## vacuum-separated ZrO2 (001) slab containing 6 cation layers and constructed from the monoclinic structure (space group P21/c), 2×1 cell, bare, doped with 1 Mg for Zr and 1 O vacancy per 54 Å² cell, dopants in the outermost cation layer
PBEsol on r²SCAN+rVV10 geometries results
remark: not checked against measurements
Mg substitution energy, rocksalt MgO consumed and monoclinic ZrO2 produced: 0.104 eV per Mg
change in E_vac(dopant side) − E_vac(far side) due to doping: -0.53 eV